Computed values

Formula	Theory	Remark	Result
TiSi2(131) surface step SiH2I2(ad) → SiH2I(ad) + I(ad) (Strukturbericht C54, Si/Ti-terminated, cell edges a < b < c)	harmonic transition-state theory on RPBE//rev-vdW-DF2	it probably has a faster way to split	log10 of the backward rate constant in s⁻¹ (300 °C, per site at unit coverages) 1.5; log10 of the reaction probability per collision from the gas (300 °C) 0.0
step in which adsorbed MoF6 and adsorbed SiI3 react to give adsorbed MoF5 and adsorbed SiFI3 on Si-terminated tetragonal MoSi2(112)	harmonic transition-state theory on r²SCAN+rVV10//rev-vdW-DF2	the same calculation in rev-vdW-DF2 missed its lab check on barriers; an adsorbate has partly split; only an estimate, as no saddle converged; further bonds break past the saddle	log10 of the backward rate constant in s⁻¹ (300 °C, per site at unit coverages) -8.6